First-principles data

Ge2 Mg1 S2 in P-3m1 by HSE → calculated smallest valence-to-conduction band separation at the same k-point 1.33 eV, calculated band gap including spin-orbit coupling 1.17 eV
Bi23 O40 Sr7 in C2/m by r2SCAN+rVV10 → net magnetic moment μ 0.00 μB per atom
Cs2ZnSe2 in I4/mmm, (110) surface by r2SCAN+rVV10 → surface formation energy 0.17 J/m²
Mo1 Ta1 Te4 in Pmn2_1 by r2SCAN+D4 → area-averaged γ of the equilibrium crystal shape (ECS) 0.38 J/m², area fraction of the dominant facet family in the Wulff shape 57 %, equilibrium morphology flatness 2.88, equilibrium crystal shape (ECS) elongation 1.03, ECS sphericity 0.76, formation energy of a 5-nanometer particle -0.267 eV per atom
IrSbI in P-3m1, (0001) surface by r2SCAN+rVV10 → IP 5.14 eV
Al3 Hf9 Li3 Ni3 Pd5 Pt1 Sn6 in Cm by HSE → calculated band gap including spin-orbit coupling 0.71 eV
RbSbO3 in Pnn2 by r2SCAN+rVV10 → ΔHf -1.81 eV per atom
(001) Cu1 Li1 S3 Si1 surface in P2_1 by HSE06, as a correction to r2SCAN+rVV10 → HSE06 ionization potential 5.80 eV, electron affinity χ calculated with HSE06 2.71 eV
Ga2 Ge3 La10 Mg5 O29 in P1 by r2SCAN+U → average volume per atom 12.1 A^3/atom
Cs2 Se2 Sn1 Te1 in C2/m by r²SCAN → average volume per atom 43.5 A^3/atom
Ba1 F20 Nb6 Sr2 in Cc by r²SCAN → G-modulus 17 GPa, modulus of elasticity 44 GPa
In1 Li1 Ni1 Zr1 in F-43m by r²SCAN → G-modulus 75 GPa, modulus of elasticity 184 GPa
C3 N1 Th4 in R-3m by r²SCAN → compression modulus 147 GPa
Sc6Pd16Ge7 in Fm-3m, (111) surface by r²SCAN → surface formation energy 1.42 J/m²
α-ThSi2-type LaGe2 in I4_1/amd by r²SCAN → compression modulus 69 GPa
CdSc8In22TcS48 in R3 by r²SCAN (remark: the magnetic order is undecided) → net magnetic moment μ 0.04 μB per atom
NaY2Rh2O7 in Cmc21 by r2SCAN+rVV10 → compression modulus 166 GPa
As2 Cs1 Pd2 in I4/mmm by r²SCAN → crystal density 6.32 g/cm^3, signed distance to the hull of all other phases (positive above) 60 meV/atom, cohesive energy of the solid 3.43 eV per atom, DOS(EF) 0.46 per eV per atom
As2 Mg4 Te3 Zn2 in P6_3/mmc by r2SCAN+rVV10 → net magnetic moment μ 0.00 μB per atom
O8 Te1 W1 Zr1 in P2 by HSE → calculated bandgap energy 3.59 eV
Hf2Co3Ni in R-3m by r²SCAN → net magnetic moment μ 0.54 μB per atom
Cu1 Rh1 S4 Zr1 in P4_122 by r²SCAN → ΔHf -1.08 eV per atom
Al2VO4 in Imma, (110) surface by r²SCAN → surface formation energy 1.17 J/m²
Al23 B48 Lu1 in R-3m, element: Lu by r2SCAN, harmonic → RMS displacement of Lu along one axis at 298 K (r2SCAN) 0.053 angstrom
As1 Ge1 Hg1 Mg1 P3 Si1 in P1 by r2SCAN+rVV10 → crystal density 4.66 g/cm^3
N8 O24 Sr16 Ta6 Tc1 U1 in P1 by r²SCAN → net magnetic moment μ 0.00 μB per atom
(0001) As2 Mo1 Na1 surface in P-6m2 by r2SCAN+rVV10 → work function φ 2.14 eV
Ga2 Ge2 O7 in P-1 by r²SCAN → position of the hole polaron level relative to the valence band edge 1.97 eV, energy gain upon hole self-trapping 0.82 eV
Al2 Cu1 Ru1 in P4/mmm by r²SCAN → net magnetic moment μ 0.00 μB per atom
S3 Sc4 Se3 in P2_1/m by r2SCAN+rVV10 → G-modulus 28 GPa, modulus of elasticity 70 GPa
C2H6BPO3 in P3 by r2SCAN+rVV10 → calculated bandgap energy 5.80 eV
(101) Li3 S4 Sb1 surface in I-42m by the study of adsorption in HSE06 (starting from r2SCAN+rVV10's structures) → ΔE_H* (HSE06) 0.41 eV